When C12H12N2O2S2 (#14) is calculated with r2SCAN+rVV10, the magnitude of e²qQ/h at the N site is 1.81 MHz, the highest nuclear quadrupole resonance frequency of nitrogen is 1.63 MHz, the zz component of the S electric-field-gradient tensor in its principal axis system is -22.6 ×10²¹ V/m², the quadrupole asymmetry parameter for sulfur is 0.77, the magnitude of e²qQ/h at the S site is 37.9 MHz and the highest nuclear quadrupole resonance frequency of sulfur is 20.8 MHz.
When GaRbCl4 (#62) is calculated with r2SCAN+rVV10, the magnitude of e²qQ/h at the Ga site is 3.35 MHz and the highest nuclear quadrupole resonance frequency of gallium is 1.74 MHz.
We ran DFT-r2SCAN on Ga2CuLa (#65) and found that its magnitude of e²qQ/h at the Cu site is 6.35 MHz and its highest nuclear quadrupole resonance frequency of copper is 3.18 MHz.
We ran r2SCAN+rVV10 on Gd2Cs3Br9 (#167) and found that its magnitude of e²qQ/h at the Gd site is 152 MHz and its highest nuclear quadrupole resonance frequency of gadolinium is 75.9 MHz.
When Sr2CuGaO3S (P4/nmm) is calculated with DFT-r2SCAN, the magnitude of e²qQ/h at the Ga site is 7.30 MHz, the highest nuclear quadrupole resonance frequency of gallium is 3.65 MHz, the zz component of the S electric-field-gradient tensor in its principal axis system is 1.86 ×10²¹ V/m², the quadrupole asymmetry parameter for sulfur is 0.00, the magnitude of e²qQ/h at the S site is 3.11 MHz and the highest nuclear quadrupole resonance frequency of sulfur is 1.56 MHz.
We ran DFT-r2SCAN on Rh5MgSc2B2 (#127) and found that its magnitude of e²qQ/h at the Mg site is 0.874 MHz, its highest nuclear quadrupole resonance frequency of magnesium is 0.262 MHz, its zz component of the B electric-field-gradient tensor in its principal axis system is 0.30 ×10²¹ V/m², its quadrupole asymmetry parameter for boron is 0.01, its magnitude of e²qQ/h at the B site is 0.293 MHz and its highest nuclear quadrupole resonance frequency of boron is 0.147 MHz.
We ran r2SCAN+rVV10 on Y2SnAs (R-3m) and found that its magnitude of e²qQ/h at the As site is 0.825 MHz and its highest nuclear quadrupole resonance frequency of arsenic is 0.413 MHz.
When Ge2O7S (#31) is calculated with r2SCAN+rVV10, the magnitude of e²qQ/h at the S site is 13.4 MHz and the highest nuclear quadrupole resonance frequency of sulfur is 7.01 MHz.
We ran r2SCAN+rVV10 on Sr3GeCl2 (#71) and found that its magnitude of e²qQ/h at the Cl site is 2.40 MHz and its highest nuclear quadrupole resonance frequency of chlorine is 1.23 MHz.
We ran r2SCAN+rVV10 on EuLiSb (#62) and found that its magnitude of e²qQ/h at the Eu site is 79.5 MHz, its highest nuclear quadrupole resonance frequency of europium is 23.0 MHz, its zz component of the Sb electric-field-gradient tensor in its principal axis system is 4.64 ×10²¹ V/m², its quadrupole asymmetry parameter for antimony is 0.52, its magnitude of e²qQ/h at the Sb site is 60.9 MHz and its highest nuclear quadrupole resonance frequency of antimony is 17.4 MHz.
When V2MnMgO6 (#8) is calculated with r2SCAN+U, the magnitude of e²qQ/h at the Mn site is 48.1 MHz and the highest nuclear quadrupole resonance frequency of manganese is 14.2 MHz.
When RhRuHfGe (#119) is calculated with DFT-r2SCAN, the magnitude of e²qQ/h at the Ge site is 4.30 MHz and the highest nuclear quadrupole resonance frequency of germanium is 0.717 MHz.
We ran DFT-r2SCAN on Co2VTi (#123) and found that its magnitude of e²qQ/h at the V site is 0.323 MHz, its highest nuclear quadrupole resonance frequency of vanadium is 0.069 MHz, its zz component of the Co electric-field-gradient tensor in its principal axis system is -1.80 ×10²¹ V/m², its quadrupole asymmetry parameter for cobalt is 0.59, its magnitude of e²qQ/h at the Co site is 18.3 MHz and its highest nuclear quadrupole resonance frequency of cobalt is 3.77 MHz.
When NbAsF10 (#2) is calculated with r2SCAN+rVV10, the magnitude of e²qQ/h at the As site is 49.2 MHz and the highest nuclear quadrupole resonance frequency of arsenic is 26.4 MHz.
We ran DFT-r2SCAN on CaMgPt2Si2 (P-3m1) and found that its magnitude of e²qQ/h at the Mg site is 3.86 MHz, its highest nuclear quadrupole resonance frequency of magnesium is 1.16 MHz, its zz component of the Si electric-field-gradient tensor in its principal axis system is 5.46 ×10²¹ V/m² and its quadrupole asymmetry parameter for silicon is 0.00.
When ZnMnAs2O7 (P21/c) is calculated with r2SCAN+U, the magnitude of e²qQ/h at the Mn site is 43.5 MHz and the highest nuclear quadrupole resonance frequency of manganese is 13.0 MHz.
We ran DFT-r2SCAN on Pt3BaGeSb (#63) and found that its magnitude of e²qQ/h at the Ge site is 40.9 MHz, its highest nuclear quadrupole resonance frequency of germanium is 6.54 MHz, its zz component of the Sb electric-field-gradient tensor in its principal axis system is 19.1 ×10²¹ V/m², its quadrupole asymmetry parameter for antimony is 0.45, its magnitude of e²qQ/h at the Sb site is 251 MHz and its highest nuclear quadrupole resonance frequency of antimony is 72.7 MHz.
When RhLaNaH5 (#129) is calculated with DFT-r2SCAN, the magnitude of e²qQ/h at the La site is 17.3 MHz, the highest nuclear quadrupole resonance frequency of lanthanum is 3.72 MHz, the zz component of the Rh electric-field-gradient tensor in its principal axis system is -5.46 ×10²¹ V/m² and the quadrupole asymmetry parameter for rhodium is 0.00.
When CsOsOBr4 (C2/m) is calculated with r2SCAN+rVV10, the magnitude of e²qQ/h at the O site is 3.30 MHz and the highest nuclear quadrupole resonance frequency of oxygen is 0.985 MHz.
We ran DFT-r2SCAN on Zn2Pd5Sc (#139) and found that its magnitude of e²qQ/h at the Zn site is 6.05 MHz and its highest nuclear quadrupole resonance frequency of zinc is 1.82 MHz.
We ran DFT-r2SCAN on NiLaSi3 (#65) and found that its magnitude of e²qQ/h at the Ni site is 15.4 MHz and its highest nuclear quadrupole resonance frequency of nickel is 7.81 MHz.
When ZrMn2Sr3O9 (#164) is calculated with r2SCAN+U, the magnitude of e²qQ/h at the Zr site is 6.36 MHz and the highest nuclear quadrupole resonance frequency of zirconium is 1.91 MHz.
We ran DFT-r2SCAN on Zr6O (#163) and found that its magnitude of e²qQ/h at the O site is 0.133 MHz and its highest nuclear quadrupole resonance frequency of oxygen is 0.040 MHz.
When AmNaCs2F6 (#225) is calculated with DFT-r2SCAN, the magnitude of e²qQ/h at the Na site is 0.180 MHz, the highest nuclear quadrupole resonance frequency of sodium is 0.090 MHz, the zz component of the F electric-field-gradient tensor in its principal axis system is 1.38 ×10²¹ V/m² and the quadrupole asymmetry parameter for fluorine is 0.14.
When VMo (Imma) is calculated with DFT-r2SCAN, the magnitude of e²qQ/h at the Mo site is 0.719 MHz and the highest nuclear quadrupole resonance frequency of molybdenum is 0.192 MHz.
We ran DFT-r2SCAN on In4Ag8Ba (#139) and found that its magnitude of e²qQ/h at the In site is 91.5 MHz and its highest nuclear quadrupole resonance frequency of indium is 15.2 MHz.
When V2UO6 (#162) is calculated with r2SCAN+U, the magnitude of e²qQ/h at the O site is 1.97 MHz and the highest nuclear quadrupole resonance frequency of oxygen is 0.537 MHz.
When Cu2AuIn (Pmmn) is calculated with DFT-r2SCAN, the magnitude of e²qQ/h at the In site is 23.5 MHz and the highest nuclear quadrupole resonance frequency of indium is 3.90 MHz.
We ran DFT-r2SCAN on VCoRhGe (I-4m2) and found that its magnitude of e²qQ/h at the Co site is 1.97 MHz, its highest nuclear quadrupole resonance frequency of cobalt is 0.422 MHz, its zz component of the Rh electric-field-gradient tensor in its principal axis system is 1.24 ×10²¹ V/m², its quadrupole asymmetry parameter for rhodium is 0.00, its zz component of the Ge electric-field-gradient tensor in its principal axis system is 4.75 ×10²¹ V/m² and its quadrupole asymmetry parameter for germanium is 0.00.
We ran r2SCAN+rVV10 on C12H9Br2IN2Zn (#2) and found that its magnitude of e²qQ/h at the I site is 1808 MHz and its highest nuclear quadrupole resonance frequency of iodine is 541 MHz.
We ran DFT-r2SCAN on SrCu3Al2 (Cmcm) and found that its magnitude of e²qQ/h at the Al site is 2.96 MHz and its highest nuclear quadrupole resonance frequency of aluminum is 0.796 MHz.
When Cs3KAu6S5 (P31m) is calculated with r2SCAN+rVV10, the magnitude of e²qQ/h at the K site is 2.08 MHz and the highest nuclear quadrupole resonance frequency of potassium is 1.04 MHz.